FeZrBr6 (space group C2/m) | DFT-HSE06 | computed HOMO-LUMO gap: 3.320 eV | maximum local spin moment: 3.700 μ_B
MoSc6O12 (space group R-3), Sn_Sc center, substitution level 1/18 | DSH | computed HOMO-LUMO gap: 2.826 eV | net spin magnetization integrated over the cell: 1 μ_B | maximum local spin moment: 0.618 μ_B
ordered HgS0.5Se0.5 (space group I-42d), neutral V_Hg center, 32-site supercell | DFT (LDA) | computed HOMO-LUMO gap: 0.000 eV
Cu3K2Se4O12 (space group P-1) | B3PW91 | computed HOMO-LUMO gap: 3.205 eV | maximum local spin moment: 0.739 μ_B
Ga6InSb7 (space group P1) | rVV10 | computed HOMO-LUMO gap: 0.020 eV
GaSb-I, Te_Ga center, substitution level 1/16 | DFT-HSE06 | computed HOMO-LUMO gap: 0.000 eV
2H-MoS2, Hf_Mo center, 25% Hf doping | HISS | computed HOMO-LUMO gap: 0.063 eV
In3Ga4P4As3 (space group R3m), neutral In-on-As antisite (next to 1 Ga and 3 In), 42-atom cell | DFT-HSE06 (remark: doubtful: the moment doesn't fit the electron count, so bands are partly filled on this k-mesh) | computed HOMO-LUMO gap: 0.000 eV | net spin magnetization integrated over the cell: 1 μ_B | maximum local spin moment: 0.161 μ_B
ScLuO2 (space group R-3m), S_O center, 3.12% S doping | r2SCAN+D3(BJ)-ATM (remark: doubtful) | computed HOMO-LUMO gap: 0.000 eV
TlSe-type In0.5Ga0.5Te (space group I4/mcm), Au_In center, 12.5% Au doping | DFT-r2SCAN | computed HOMO-LUMO gap: 0.000 eV
melilite-type ZnSr2Ge2OS6, N_S center (next to 1 Ge), substitution level 1/12 | PBEsol+D3(BJ) | computed HOMO-LUMO gap: 0.750 eV
chalcopyrite InCuSe2, Be_Cu center, 25% Be doping | AM05+U | computed HOMO-LUMO gap: 0.000 eV
Y3Sc4N7 (space group I4mm) | rVV10 | computed HOMO-LUMO gap: 0.048 eV
t-HfO2, W_Hf center, 12.5% W doping | r2SCAN+rVV10 | computed HOMO-LUMO gap: 1.711 eV
RuY3O7 (space group C222_1), Rh_Ru center, substitution level 1/4 | DFT-PBEsol (remark: not the ground state; doubtful: the cells may be in different spin or electronic states, so their differences needn't come from the stated change) | computed HOMO-LUMO gap: 0.000 eV
ordered Sc0.125In0.125Al0.75N (space group P3m1), neutral V_N center (site 1 of 8), 64-site supercell | r2SCAN0 | computed HOMO-LUMO gap: 0.000 eV | maximum local spin moment: 0.041 μ_B
ordered In0.625Ga0.375As (space group Pm), neutral V_As center (site 5 of 8), 32-site supercell | DFT-r2SCAN | computed HOMO-LUMO gap: 0.000 eV
CdI2-type SnSe2, Ge_Se center, substitution level 1/18 | rVV10 (remark: doubtful: it relaxed to a cell whose proportions differ from the given one's by over 8%) | computed HOMO-LUMO gap: 0.000 eV
In3NP2 (space group Cm), C substituting for N (site 2 of 2), 1 in 6 | DFT-HSE06 | computed HOMO-LUMO gap: 0.000 eV
AlGaCaS4 (space group C2/c), Co_Ga center, substitution level 1/6 | DFT-HSE06 | computed HOMO-LUMO gap: 1.021 eV | net spin magnetization integrated over the cell: 4 μ_B | maximum local spin moment: 2.627 μ_B
LiHSe (space group Cc), As_Se center, substitution level 1/24 | r2SCAN+rVV10 | computed HOMO-LUMO gap: 1.460 eV
AuSrAs (space group P6_3/mmc) | HISS | computed HOMO-LUMO gap: 0.035 eV
CuSiO3 (space group Pmma), Se_O center (2-fold site), substitution level 1/18 | HSE06+D3(BJ) (remark: not the ground state) | computed HOMO-LUMO gap: 3.095 eV | net spin magnetization integrated over the cell: 6 μ_B | maximum local spin moment: 0.780 μ_B
CrMgP2O7 (space group C2), neutral V_O center (site 4 of 4), 33-site supercell | DFT-PBEsol | computed HOMO-LUMO gap: 0.663 eV
Ag6SiSO8 (space group I41/amd), Au substituting for Ag (4-fold site), 1 in 12 | DFT (LDA) (remark: doubtful: the k-points may have missed a band edge, or a crossing of bands) | computed HOMO-LUMO gap: 0.068 eV
ordered Si0.5Ge0.5 (space group R3) | DFT-HSE06 | computed HOMO-LUMO gap: 0.052 eV
ordered InGaS0.5Te2.5 (space group Cm), neutral Ga_i center, 30-site supercell | DFT (LDA) | computed HOMO-LUMO gap: 0.000 eV
rock-salt SnSe | DFT-HSE06 (remark: doubtful: the k-points may have missed a band edge, or a crossing of bands) | computed HOMO-LUMO gap: 0.069 eV
AlIn2PAs2 (space group P3m1), Sb_As center (site 3 of 4), substitution level 1/16 | DFT (LDA) | computed HOMO-LUMO gap: 0.050 eV
Ge2VF8 (space group C2/m) | HSE06+D3(BJ) | computed HOMO-LUMO gap: 2.704 eV | maximum local spin moment: 0.847 μ_B
AuAgTe4 (space group P2/c), neutral Ag-on-Au antisite, 24-atom cell | DFT-PBEsol | computed HOMO-LUMO gap: 0.000 eV
Au3RbSi (space group R3), neutral V_Au center, 35-site supercell | DFT (LDA) | computed HOMO-LUMO gap: 0.000 eV